Relaxed structures from a DFT study of these cases:
- a regular Ge-Ge bond with added 2 H near the interface of GeO2 on Ge(001)
- a regular Ge-Ge bond near the interface of GeO2 on Ge(001)

They can include metastable forms and reference structures, such as a clean host or a free molecule. Learned potentials proposed many of the starting structures, and made any amorphous part.

A periodic cell (Ge124H8O63), relaxed in r2SCAN:
195
Lattice="11.3532 0 0 0 11.3532 0 0.4811 -0.3806 28.5721" pbc="T T T"
O 4.99 4.839 0.104
H 4.33 9.284 0.05
O 5.792 0.563 0.582
O 3.156 2.828 0.815
O 8.567 8.228 0.782
H 11.129 5.431 1.004
Ge 7.209 1.369 1.314
Ge 2.019 7.434 1.289
Ge 9.751 9.471 1.307
Ge 1.959 1.651 1.427
Ge 4.272 4.031 1.51
Ge 10.169 4.362 1.526
Ge 3.848 9.167 1.479
Ge 7.436 7.112 1.65
Ge 0.168 2.748 2.746
Ge 2.933 5.631 2.749
Ge 0.18 8.395 2.657
Ge 3.037 11.177 2.696
Ge 8.596 11.186 2.651
Ge 5.906 2.787 2.828
Ge 5.719 8.354 2.85
Ge 8.725 5.594 3.019
Ge 10.063 1.262 4.089
Ge 1.511 9.879 4.148
Ge 4.474 1.251 4.151
Ge 1.537 4.191 4.19
Ge 7.172 9.853 4.168
Ge 7.248 4.167 4.317
Ge 4.385 6.907 4.277
Ge 10.199 7.041 4.264
Ge 3.005 2.716 5.53
Ge 8.695 2.684 5.603
Ge 2.947 8.419 5.582
Ge 8.656 8.446 5.568
Ge 0.104 11.255 5.594
Ge 5.8 5.543 5.715
Ge 0.183 5.575 5.681
Ge 5.837 11.249 5.655
Ge 1.563 1.328 6.982
Ge 10.09 4.131 7.037
Ge 7.257 7.017 7.027
Ge 4.388 9.816 7.022
Ge 10.045 9.841 7.031
Ge 7.268 1.302 7.056
Ge 4.378 4.094 7.059
Ge 1.587 6.997 7.07
Ge 2.974 -0.1 8.413
Ge 8.654 5.562 8.427
Ge 11.47 8.406 8.434
Ge 8.659 -0.113 8.488
Ge 0.166 2.727 8.452
Ge 5.826 2.706 8.458
Ge 2.99 5.552 8.475
Ge 5.822 8.413 8.455
Ge 1.557 9.822 9.819
Ge 4.395 1.297 9.868
Ge 10.102 1.304 9.879
Ge 1.565 4.14 9.905
Ge 7.24 4.148 9.851
Ge 4.422 6.97 9.878
Ge 10.054 6.982 9.863
Ge 7.224 9.83 9.909
Ge 2.963 8.409 11.24
Ge 5.787 -0.105 11.319
Ge 11.527 -0.138 11.268
Ge 3.003 2.711 11.316
Ge 8.662 2.734 11.261
Ge 5.83 5.539 11.289
Ge 11.479 5.58 11.283
Ge 8.64 8.386 11.311
Ge 1.591 1.246 12.715
Ge 7.232 1.342 12.694
Ge 4.426 4.137 12.742
Ge 10.063 4.152 12.69
Ge 1.555 7.01 12.679
Ge 7.196 6.963 12.726
Ge 4.328 9.823 12.71
Ge 10.123 9.801 12.69
Ge 8.663 -0.131 14.022
Ge 11.523 2.701 14.038
Ge 2.953 5.586 14.077
Ge 8.668 5.582 14.125
Ge 5.718 8.395 14.098
Ge 2.958 -0.157 14.245
Ge 5.844 2.724 14.195
Ge 11.515 8.386 14.166
Ge 10.076 1.287 15.415
Ge 7.31 9.722 15.376
Ge 1.585 4.11 15.45
Ge 4.475 1.219 15.627
Ge 7.248 4.213 15.608
Ge 4.25 7.024 15.592
Ge 10.083 7 15.57
Ge 1.522 9.746 15.735
Ge 8.084 7.841 16.739
Ge 8.948 2.934 16.802
Ge 11.332 5.306 16.817
Ge 11.576 0.113 16.898
Ge 3.268 2.986 16.869
Ge 5.566 5.47 16.913
Ge 6.024 11.118 16.855
Ge 2.972 8.395 17.293
O 4.501 4.131 17.392
O 10.15 4.093 17.355
H 1.211 1.07 17.559
H 6.909 0.649 17.736
H 9.37 9.871 18.009
H 0.639 5.721 18.115
O 8.787 9.065 18.174
O 10.485 10.979 18.3
O 8.512 2.181 18.362
O 2.512 2.553 18.423
Ge 4.712 9.761 18.394
O 5.698 6.284 18.494
O 2.168 7.455 18.656
O 3.934 -0.245 19.251
O 10.759 7.434 19.455
O 6.843 4.009 19.613
Ge 9.287 8.332 19.746
O 5.61 8.855 19.672
Ge 8.315 3.065 19.849
Ge 6.238 7.238 19.839
O 1.117 9.755 19.791
Ge 1.041 8.002 19.877
Ge 11.016 10.711 19.968
Ge 2.687 3.05 20.082
O 9.718 4.04 20.174
O 7.975 7.324 20.188
O 3.945 4.242 20.267
O 1.225 3.868 20.551
O 9.718 9.744 20.687
Ge 5.588 4.474 20.766
Ge 3.997 0.272 20.907
O 11.402 0.78 20.858
O 2.905 1.621 21.064
O 8.092 1.941 21.169
O 5.753 6.181 21.174
O 5.641 0.722 21.306
Ge 11.023 3.952 21.324
O 1.34 7.59 21.547
O 3.526 10.273 21.897
Ge 6.614 1.926 22.11
O 10.909 5.468 22.138
O 5.911 3.527 22.203
Ge 11.251 1.118 22.59
O 10.719 2.771 22.567
O 5.714 8.458 22.567
Ge 0.472 6.755 22.836
O 10.1 -0.013 23.2
Ge 4.446 9.534 23.179
O 1.332 0.985 23.583
O 3.412 2.877 23.599
O 10.485 7.6 23.637
O 7.028 1.531 23.74
O 7.749 6.466 23.676
Ge 6.143 7.193 23.74
O 1.733 6.267 23.949
H 3.941 3.553 24.04
O 4.697 6.169 23.972
O 3.25 8.653 24.098
O 5.056 10.857 24.146
Ge 6.601 0.108 24.649
Ge 2.105 2.228 24.551
Ge 9.268 6.754 24.612
Ge 3.224 6.972 24.579
O 7.966 10.366 24.601
Ge 9.567 -0.265 24.86
O 0.96 3.506 24.857
O 10.067 5.269 25.1
O 6.062 8.254 25.153
O 10.516 9.803 25.538
H 9.555 1.004 25.685
O 2.796 1.483 25.97
Ge 11.252 4.312 25.971
O 8.755 7.647 26.041
O 6.459 0.678 26.297
O 3.122 6.766 26.313
Ge 7.101 8.017 26.524
O 1.728 10.148 26.496
O 10.378 3.022 26.788
O 11.797 7.714 26.9
Ge 11.532 9.436 26.885
Ge 2.661 0.143 27.065
O 0.912 5.093 27.175
O 6.394 6.601 27.254
Ge 1.745 6.637 27.426
O 4.212 10.783 27.449
O 6.913 9.453 27.504
O 8.103 4.347 27.642
Ge 5.95 10.94 27.554
Ge 9.348 3.231 28.206
Ge 6.939 5.414 28.429
O 10.802 9.912 28.407
O 1.778 0.667 28.48
O 8.604 1.653 28.513

A periodic cell (Ge124H8O63), relaxed in r2SCAN:
195
Lattice="11.3532 0 0 0 11.3532 0 0.4811 -0.3806 28.5721" pbc="T T T"
H 4.308 9.304 0.047
O 4.974 4.858 0.112
O 5.792 0.565 0.594
O 3.152 2.84 0.823
O 8.55 8.219 0.79
H 11.123 5.439 1.008
Ge 7.205 1.367 1.335
Ge 2.004 7.431 1.278
Ge 9.732 9.473 1.286
Ge 1.958 1.655 1.417
Ge 4.265 4.043 1.518
Ge 10.166 4.367 1.53
Ge 3.835 9.169 1.477
Ge 7.423 7.106 1.661
Ge 0.171 8.405 2.645
Ge 0.168 2.753 2.749
Ge 3.03 11.183 2.698
Ge 8.593 11.184 2.659
Ge 5.9 2.797 2.836
Ge 2.922 5.641 2.757
Ge 5.708 8.359 2.854
Ge 8.722 5.597 3.029
Ge 10.059 1.268 4.095
Ge 1.5 9.886 4.148
Ge 4.467 1.262 4.158
Ge 1.532 4.199 4.2
Ge 7.166 9.857 4.176
Ge 7.242 4.174 4.328
Ge 4.375 6.917 4.286
Ge 10.195 7.054 4.265
Ge 3.003 2.729 5.543
Ge 8.691 2.692 5.613
Ge 2.938 8.432 5.59
Ge 8.655 8.457 5.579
Ge 0.099 11.262 5.603
Ge 0.179 5.59 5.689
Ge 5.795 5.554 5.724
Ge 5.832 11.26 5.663
Ge 1.556 1.34 6.99
Ge 10.084 4.144 7.046
Ge 7.253 7.031 7.034
Ge 4.38 9.831 7.032
Ge 7.264 1.312 7.071
Ge 4.377 4.108 7.079
Ge 1.583 7.011 7.085
Ge 10.045 9.849 7.051
Ge 2.963 -0.083 8.426
Ge 8.652 5.583 8.437
Ge 8.659 -0.099 8.505
Ge 0.166 2.744 8.461
Ge 5.825 2.716 8.481
Ge 2.987 5.57 8.496
Ge 5.819 8.428 8.461
Ge 11.473 8.418 8.463
Ge 4.376 1.313 9.886
Ge 10.11 1.319 9.892
Ge 1.56 4.156 9.923
Ge 7.242 4.174 9.865
Ge 4.423 6.996 9.897
Ge 10.057 6.985 9.887
Ge 1.559 9.843 9.851
Ge 7.216 9.845 9.918
Ge 5.768 -0.095 11.325
Ge 11.534 -0.11 11.305
Ge 2.989 2.73 11.343
Ge 8.69 2.775 11.261
Ge 5.818 5.553 11.311
Ge 11.483 5.587 11.321
Ge 2.986 8.445 11.277
Ge 8.638 8.402 11.317
Ge 7.212 1.4 12.636
Ge 10.098 4.135 12.748
Ge 1.575 7.033 12.696
Ge 7.205 6.974 12.735
Ge 10.11 9.818 12.702
Ge 1.597 1.271 12.771
Ge 4.397 4.17 12.773
Ge 4.339 9.855 12.779
Ge 8.617 -0.067 13.955
Ge 2.94 5.612 14.148
Ge 8.651 5.564 14.126
Ge 5.718 8.367 14.136
Ge 5.84 2.746 14.178
Ge 11.537 2.684 14.156
Ge 11.548 8.424 14.171
Ge 2.97 -0.104 14.321
Ge 7.221 9.851 15.315
Ge 9.992 1.255 15.449
Ge 10.162 6.896 15.501
Ge 1.624 4.109 15.569
Ge 7.216 4.225 15.602
Ge 4.517 1.291 15.686
Ge 4.24 7.064 15.664
Ge 1.499 9.818 15.783
Ge 8.934 8.695 16.52
Ge 8.893 2.931 16.801
H 10.052 9.748 16.789
Ge 5.999 -0.219 16.943
Ge 11.328 5.276 16.916
Ge 11.431 0.086 17.023
Ge 3.407 3.097 16.967
Ge 5.649 5.56 16.951
O 1.135 1.53 17.097
O 10.042 4.144 17.342
Ge 2.91 8.442 17.319
O 4.535 4.328 17.575
H 6.942 0.601 17.823
H 1.64 1.662 17.929
O 8.223 8.493 18.131
H 0.506 5.718 18.257
O 6.338 6.412 18.341
O 8.539 2.146 18.369
Ge 4.662 9.751 18.447
O 2.858 2.513 18.568
O 2.055 7.467 18.609
O 3.919 -0.234 19.301
O 10.648 7.559 19.409
Ge 11.078 10.915 19.468
O 6.782 3.898 19.616
Ge 9.154 8.471 19.611
O 5.449 8.773 19.712
O 1.085 9.8 19.73
Ge 0.936 8.069 19.837
Ge 8.305 3.033 19.855
Ge 6.383 7.3 19.854
O 9.603 10.103 20.046
Ge 2.734 3.077 20.215
O 9.676 4.059 20.179
O 1.18 3.825 20.428
O 3.925 4.308 20.488
O 11.42 0.839 20.633
O 7.958 7.662 20.581
Ge 5.623 4.465 20.824
Ge 3.997 0.284 20.957
O 5.8 6.179 21.091
O 2.886 1.615 21.154
O 8.117 1.913 21.179
O 5.638 0.768 21.32
Ge 11.013 3.911 21.294
O 1.263 7.604 21.49
O 3.54 10.284 21.945
Ge 6.653 1.925 22.14
O 10.949 5.394 22.167
O 5.995 3.546 22.267
Ge 11.254 1.015 22.38
O 10.73 2.679 22.485
O 5.719 8.446 22.591
Ge 0.462 6.745 22.801
O 10.134 -0.157 23
Ge 4.471 9.536 23.21
O 1.276 0.91 23.48
O 3.356 2.838 23.596
O 10.476 7.566 23.625
O 7.739 6.432 23.727
O 7.098 1.506 23.754
Ge 6.156 7.201 23.775
O 1.748 6.283 23.9
O 4.707 6.181 23.991
H 3.834 3.519 24.084
O 3.27 8.673 24.14
O 5.119 10.855 24.158
Ge 2.02 2.141 24.48
Ge 9.273 6.734 24.623
Ge 3.222 6.98 24.572
O 8.046 10.34 24.577
Ge 9.667 -0.295 24.697
Ge 6.678 0.076 24.656
O 0.905 3.439 24.823
O 10.048 5.246 25.128
O 6.094 8.277 25.177
H 9.7 1.027 25.44
O 10.649 9.831 25.448
O 2.693 1.364 25.893
Ge 11.24 4.265 25.96
O 8.793 7.673 26.041
O 6.546 0.646 26.304
O 3.095 6.752 26.304
Ge 7.139 8.021 26.541
O 1.794 9.993 26.645
O 10.367 2.99 26.799
O 11.736 7.654 26.903
Ge 11.522 9.388 26.869
Ge 2.656 0.089 27.064
O 0.928 5.04 27.149
O 6.429 6.591 27.244
Ge 1.718 6.606 27.408
O 4.245 10.819 27.435
O 6.929 9.438 27.545
Ge 5.982 10.937 27.56
O 8.09 4.321 27.663
Ge 9.347 3.215 28.217
Ge 6.938 5.408 28.435
O 10.727 9.888 28.353
O 1.786 0.678 28.466
O 8.616 1.638 28.544

A periodic cell (Ge124H8O63, charge +2), relaxed in r2SCAN:
195
Lattice="11.3532 0 0 0 11.3532 0 0.4811 -0.3806 28.5721" pbc="T T T"
O 5.025 4.81 0.091
H 4.381 9.256 0.069
O 5.794 0.547 0.6
O 3.166 2.824 0.813
O 8.572 8.225 0.773
H 11.151 5.426 1.042
Ge 7.212 1.372 1.313
Ge 2.032 7.447 1.294
Ge 9.758 9.474 1.277
Ge 1.972 1.652 1.435
Ge 4.286 4.027 1.499
Ge 10.185 4.352 1.534
Ge 3.874 9.168 1.491
Ge 7.45 7.11 1.652
Ge 0.188 8.408 2.646
Ge 8.612 11.19 2.634
Ge 2.949 5.633 2.737
Ge 3.057 11.181 2.699
Ge 0.185 2.746 2.757
Ge 5.914 2.791 2.828
Ge 5.74 8.352 2.864
Ge 8.74 5.593 3.02
Ge 10.075 1.258 4.085
Ge 1.525 9.883 4.142
Ge 4.492 1.257 4.152
Ge 1.558 4.199 4.188
Ge 7.197 9.862 4.163
Ge 7.26 4.167 4.314
Ge 4.398 6.903 4.276
Ge 10.216 7.048 4.255
Ge 3.026 2.727 5.528
Ge 8.712 2.688 5.595
Ge 2.962 8.422 5.573
Ge 8.681 8.459 5.565
Ge 0.117 11.256 5.589
Ge 5.815 5.542 5.71
Ge 0.205 5.588 5.674
Ge 5.86 11.258 5.65
Ge 1.575 1.338 6.964
Ge 10.107 4.142 7.022
Ge 7.272 7.027 7.006
Ge 4.405 9.825 7.007
Ge 10.071 9.845 7.043
Ge 7.289 1.31 7.054
Ge 4.399 4.101 7.066
Ge 1.607 7.007 7.07
Ge 2.982 -0.09 8.388
Ge 0.188 2.741 8.432
Ge 8.674 5.585 8.404
Ge 0.148 8.412 8.448
Ge 5.84 8.421 8.434
Ge 8.68 -0.099 8.49
Ge 5.854 2.713 8.461
Ge 3.012 5.567 8.477
Ge 4.398 1.298 9.842
Ge 7.269 4.182 9.835
Ge 1.592 9.841 9.827
Ge 10.133 1.327 9.868
Ge 1.582 4.15 9.894
Ge 4.446 6.995 9.875
Ge 10.075 6.98 9.861
Ge 7.241 9.825 9.89
Ge 8.717 2.794 11.234
Ge 0.201 -0.115 11.264
Ge 5.776 -0.123 11.275
Ge 3.024 2.723 11.294
Ge 5.852 5.564 11.283
Ge 11.495 5.577 11.289
Ge 3.012 8.442 11.261
Ge 8.664 8.393 11.302
Ge 7.218 1.387 12.544
Ge 1.624 1.266 12.707
Ge 4.425 4.171 12.717
Ge 10.11 4.16 12.745
Ge 1.581 7.025 12.658
Ge 7.235 6.971 12.732
Ge 10.133 9.824 12.673
Ge 4.38 9.831 12.768
Ge 8.636 -0.029 13.885
Ge 0.238 2.699 14.089
Ge 5.873 2.727 14.085
Ge 2.959 5.601 14.085
Ge 8.677 5.592 14.163
Ge 5.774 8.366 14.156
Ge 11.566 8.424 14.163
Ge 2.988 -0.103 14.259
Ge 7.285 9.893 15.314
Ge 10.067 1.271 15.376
Ge 1.634 4.127 15.516
Ge 7.26 4.132 15.55
Ge 4.518 1.317 15.574
Ge 10.181 6.939 15.579
Ge 4.276 6.995 15.622
Ge 1.596 9.789 15.774
Ge 9.157 8.943 16.527
Ge 10.868 10.762 16.721
Ge 8.973 2.908 16.807
Ge 5.652 5.411 16.846
Ge 5.999 -0.133 16.855
Ge 3.365 3.034 16.901
Ge 11.378 5.279 16.927
Ge 2.983 8.378 17.305
O 10.116 4.115 17.372
O 4.494 4.259 17.571
H 6.886 0.688 17.795
O 6.56 6.335 18.091
O 2.648 2.281 18.333
H 0.609 5.698 18.258
O 8.476 8.944 18.343
Ge 4.75 9.737 18.315
O 8.696 2.089 18.424
O 10.438 0.127 18.522
H 9.764 0.888 18.523
H 7.498 9.056 18.489
O 2.154 7.539 18.716
O 10.716 7.558 19.346
O 5.948 8.766 19.314
O 3.97 10.962 19.297
O 6.712 3.777 19.486
O 0.932 9.879 19.587
Ge 6.394 7.082 19.661
Ge 8.251 3.002 19.884
Ge 0.982 8.132 19.868
Ge 9.241 8.293 19.89
Ge 2.562 2.799 19.998
Ge 10.923 10.798 20.147
O 0.97 3.475 20.161
O 3.765 4.025 20.316
O 9.531 4.105 20.279
O 7.981 7.268 20.451
Ge 5.445 4.302 20.627
O 5.504 6.061 20.748
O 9.632 9.765 20.755
Ge 3.967 0.16 20.945
O 2.756 1.409 21.035
O 11.292 0.815 21.078
O 8.047 1.864 21.187
Ge 11.012 3.952 21.21
O 5.575 0.749 21.28
O 1.178 7.956 21.587
O 11.308 5.585 21.653
O 3.547 10.12 21.884
Ge 6.559 1.906 22.136
O 5.917 3.544 22.13
O 10.786 2.964 22.625
O 5.687 8.315 22.565
Ge 11.172 1.269 22.789
Ge 0.475 6.811 22.756
Ge 4.458 9.428 23.204
O 9.917 0.275 23.403
O 10.37 7.477 23.49
O 3.427 2.814 23.569
O 1.267 1.029 23.718
O 7.705 6.352 23.717
O 6.93 1.546 23.774
O 1.722 6.275 23.845
Ge 6.125 7.119 23.81
H 3.967 3.524 23.939
O 4.678 6.092 23.985
O 5.049 10.815 24.079
O 3.265 8.595 24.162
Ge 2.159 2.245 24.624
Ge 9.241 6.681 24.608
Ge 3.201 6.9 24.584
Ge 6.548 0.097 24.673
O 7.916 10.36 24.651
Ge 9.49 -0.262 25.028
O 1.087 3.577 24.951
O 10.125 5.23 25.027
O 6.058 8.23 25.169
O 10.534 9.772 25.465
H 9.431 0.861 26.036
O 2.895 1.486 26.007
Ge 11.264 4.305 26.003
O 8.763 7.624 26.012
O 6.377 0.673 26.309
O 3.087 6.617 26.298
O 1.707 10.205 26.447
Ge 7.119 8.012 26.536
O 10.378 2.998 26.772
O 0.493 7.723 26.824
Ge 11.543 9.436 26.84
Ge 2.676 0.14 27.087
O 0.812 5.119 27.265
O 6.41 6.599 27.263
Ge 1.731 6.624 27.445
O 6.946 9.462 27.494
O 4.197 10.723 27.485
O 8.153 4.379 27.634
Ge 5.934 10.919 27.579
Ge 9.364 3.228 28.205
Ge 6.96 5.407 28.432
O 10.787 9.893 28.355
O 1.781 0.657 28.496
O 8.584 1.665 28.503

A periodic cell (Ge124H8O63, charge +2), relaxed in r2SCAN:
195
Lattice="11.3532 0 0 0 11.3532 0 0.4811 -0.3806 28.5721" pbc="T T T"
O 5.036 4.801 0.075
H 4.39 9.264 0.056
O 5.797 0.559 0.574
O 3.17 2.825 0.797
O 8.579 8.223 0.755
H 11.156 5.429 1.029
Ge 7.214 1.376 1.299
Ge 2.041 7.455 1.282
Ge 9.764 9.474 1.258
Ge 1.98 1.654 1.426
Ge 4.291 4.026 1.486
Ge 10.193 4.355 1.525
Ge 3.885 9.176 1.479
Ge 7.458 7.113 1.645
Ge 0.194 8.414 2.632
Ge 8.619 11.194 2.616
Ge 0.193 2.749 2.746
Ge 2.957 5.636 2.722
Ge 3.066 11.186 2.691
Ge 5.919 2.794 2.818
Ge 5.749 8.357 2.853
Ge 8.748 5.596 3.011
Ge 4.5 1.261 4.146
Ge 10.081 1.262 4.071
Ge 1.532 9.887 4.131
Ge 1.566 4.204 4.175
Ge 10.225 7.053 4.244
Ge 7.206 9.868 4.151
Ge 7.266 4.171 4.303
Ge 4.404 6.908 4.262
Ge 3.034 2.733 5.518
Ge 8.72 2.693 5.583
Ge 2.97 8.428 5.561
Ge 8.691 8.465 5.553
Ge 0.124 11.262 5.576
Ge 5.87 11.262 5.641
Ge 5.822 5.549 5.699
Ge 0.215 5.594 5.663
Ge 1.582 1.345 6.952
Ge 7.299 1.317 7.045
Ge 10.115 4.148 7.01
Ge 7.281 7.035 6.993
Ge 4.413 9.83 6.996
Ge 10.08 9.853 7.031
Ge 4.407 4.108 7.055
Ge 1.616 7.013 7.059
Ge 2.99 -0.082 8.376
Ge 0.196 2.749 8.422
Ge 5.862 2.722 8.45
Ge 8.681 5.591 8.392
Ge 0.157 8.421 8.436
Ge 5.851 8.428 8.423
Ge 8.692 -0.09 8.479
Ge 3.021 5.575 8.466
Ge 4.406 1.307 9.829
Ge 7.278 4.188 9.826
Ge 10.079 6.992 9.847
Ge 1.602 9.848 9.817
Ge 10.143 1.336 9.86
Ge 1.589 4.16 9.883
Ge 4.461 7 9.863
Ge 7.249 9.84 9.879
Ge 8.723 2.8 11.227
Ge 3.033 8.453 11.244
Ge 0.211 -0.107 11.256
Ge 5.786 -0.105 11.266
Ge 3.035 2.733 11.282
Ge 5.863 5.568 11.277
Ge 11.501 5.591 11.272
Ge 8.669 8.406 11.288
Ge 7.223 1.402 12.55
Ge 1.596 7.038 12.63
Ge 1.641 1.274 12.696
Ge 4.439 4.17 12.714
Ge 10.114 4.176 12.728
Ge 7.239 6.987 12.72
Ge 10.134 9.839 12.661
Ge 4.397 9.843 12.757
Ge 8.626 -0.031 13.886
Ge 0.244 2.71 14.062
Ge 5.883 2.736 14.109
Ge 2.966 5.61 14.059
Ge 8.685 5.614 14.147
Ge 11.586 8.439 14.123
Ge 5.788 8.386 14.154
Ge 3.018 -0.086 14.252
Ge 10.067 1.294 15.346
Ge 7.32 9.873 15.341
Ge 1.655 4.122 15.486
Ge 10.203 6.972 15.532
Ge 4.557 1.29 15.611
Ge 7.257 4.185 15.56
Ge 4.264 7.011 15.598
Ge 1.594 9.817 15.738
Ge 9.178 8.922 16.575
Ge 10.86 10.773 16.673
Ge 8.988 2.951 16.771
Ge 6.037 -0.182 16.908
Ge 3.374 3.028 16.885
Ge 11.395 5.3 16.861
Ge 5.626 5.455 16.866
Ge 2.974 8.415 17.267
O 10.141 4.141 17.36
O 4.483 4.267 17.558
H 6.907 0.66 17.842
O 6.437 6.421 18.141
H 0.615 5.754 18.193
O 2.611 2.315 18.321
O 8.54 8.861 18.261
O 8.706 2.123 18.389
Ge 4.723 9.723 18.365
O 10.428 0.187 18.491
H 9.746 0.947 18.476
O 2.11 7.563 18.708
O 3.859 10.978 19.261
O 6.717 3.799 19.47
O 0.779 9.839 19.528
O 5.544 8.73 19.613
Ge 6.285 7.156 19.718
O 10.66 7.414 19.747
Ge 9.068 8.405 19.825
Ge 8.245 3.012 19.851
Ge 1.062 8.172 19.938
Ge 2.581 2.823 19.985
Ge 10.832 10.852 20.112
O 1.009 3.554 20.186
O 3.783 4.046 20.296
O 9.532 4.116 20.268
H 10.661 6.611 20.376
O 7.886 7.361 20.492
Ge 5.461 4.307 20.634
O 9.563 9.815 20.735
O 5.534 6.041 20.835
Ge 3.944 0.16 20.911
O 2.77 1.446 21.04
O 11.311 0.819 21.07
O 8.056 1.85 21.136
O 5.577 0.701 21.226
Ge 11.011 3.956 21.194
O 11.213 5.665 21.579
O 1.271 7.946 21.639
O 3.505 10.137 21.877
Ge 6.563 1.857 22.084
O 5.919 3.49 22.109
O 10.814 2.991 22.619
O 5.681 8.316 22.559
Ge 11.189 1.283 22.782
Ge 0.495 6.81 22.783
Ge 4.43 9.415 23.173
O 9.919 0.311 23.396
O 10.4 7.488 23.501
O 3.438 2.833 23.57
O 1.286 1.041 23.7
O 6.938 1.49 23.72
O 7.727 6.367 23.7
O 1.749 6.193 23.803
Ge 6.137 7.121 23.794
H 4.021 3.493 23.967
O 4.706 6.072 23.977
O 3.241 8.551 24.117
O 5.031 10.785 24.07
Ge 6.545 0.057 24.639
Ge 2.176 2.25 24.622
Ge 9.249 6.684 24.61
Ge 3.219 6.861 24.562
O 7.927 10.334 24.614
O 1.086 3.567 24.946
Ge 9.484 -0.263 25.012
O 10.153 5.234 24.989
O 6.068 8.222 25.161
O 10.545 9.782 25.435
H 9.401 0.848 26.031
O 2.909 1.493 26.004
Ge 11.266 4.301 25.997
O 8.775 7.621 26.014
O 6.388 0.654 26.27
O 3.087 6.579 26.271
O 1.712 10.22 26.418
Ge 7.125 8.008 26.533
O 10.373 2.999 26.756
O 0.521 7.727 26.762
Ge 11.555 9.438 26.81
Ge 2.686 0.141 27.077
O 0.802 5.127 27.257
O 6.414 6.598 27.258
Ge 1.736 6.626 27.429
O 6.959 9.463 27.48
O 4.208 10.716 27.458
O 8.166 4.391 27.621
Ge 5.944 10.92 27.558
Ge 9.367 3.232 28.199
O 10.798 9.879 28.328
Ge 6.966 5.406 28.429
O 1.792 0.647 28.488
O 8.582 1.672 28.487
